Compound, Space group, System, Method, Remark, Result, experiment
ordered Sn1.5Ge0.5C, I-4m2, -, PET-MAD-S 1.6 (machine-learned potential), -, volume per atom 19.6 Å3/atom, -
Sr2RhO4, I4/mmm, -, DFT-LDA, doubtful, volume per atom 13.0 Å3/atom, -
3R-MoS2, R3m, -1.5% equibiaxial strain in (0001), DFT-LDA, -, lowest Γ-point phonon frequency excluding acoustic modes (imaginary reported as negative) 295.2 cm⁻¹, -
NaGe2, P-3m1, -, DFT (PBEsol), -, electronic density of states near the Fermi level (within about 0.2 eV) 0.457 states/eV per atom; ⟨vF⟩ 5.040 10⁵ m/s; arithmetic mean of the Voigt and Reuss shear moduli 16.90 GPa; E_Hill 43.05 GPa; elastic tensor component C11 90.00 GPa; elastic tensor component C12 24.77 GPa, -
Na2TaBiO6, P4/mmm, +2% axial strain along [100] at fixed cross-section, DFT (PBEsol), doubtful, electronic density of states near the Fermi level (within about 0.2 eV) 0.240 states/eV per atom, -
Cd3HgS4, Pm, -, MACE-MPA-0 (machine-learned potential), -, volume per atom 26.5 Å3/atom, -
Sr3Si2Sb4, C2/c, -, DFT (PBEsol), -, lowest Γ-point phonon frequency excluding acoustic modes (imaginary reported as negative) 31.84 cm⁻¹, -
Ru3Co6Ni5, P3m1, -, SevenNet-0 (machine-learned potential), -, arithmetic mean of the Voigt and Reuss shear moduli 55.30 GPa; E_Hill 153.0 GPa; elastic tensor component C11 299.5 GPa; elastic tensor component C12 211.9 GPa; elastic tensor component C13 157.6 GPa; elastic tensor component C33 324.4 GPa, -
Ba2HfO4, I4/mmm, -, GW (G0W0 from PBEsol), -, calculated VBM–CBM gap 4.88 eV, -
Cs2AgInBr6, P4/mmm, -, SevenNet-l3i5 (machine-learned potential), -, formation enthalpy -1.23 eV atom⁻¹, -
B2 CsBr, -, -, DFT (PBEsol), -, static dielectric constant ε0 8.0, static permittivity 6.51 (CsCl type)
ordered Ba0.5Ca0.5Hf0.5Zr0.5O3, I-4, -1% equibiaxial strain in (100), DFT (r2SCAN), -, volume per atom 13.6 Å3/atom, -
orthorhombic CaCl2, Pnnm, -, DFT (PBE), without LO-TO splitting, highest-frequency Γ mode without LO–TO splitting 240 cm⁻¹, -
SnGe, I-4m2, +2.4% uniaxial strain along [110], DFT (PBEsol), doubtful, strain-induced change in total energy 4.385 meV atom⁻¹, -
ordered GaP0.5As0.5, P3m1, -3% equibiaxial strain in (10-10), DFT (PBEsol), -, strain-induced change in total energy 21.71 meV atom⁻¹; mean biaxial stress (tension positive) -5.482 GPa, -
HfZr3WC5, R3m, +3% uniaxial deformation along [11-20], DFT (PBEsol), -, volume per atom 12.2 Å3/atom, -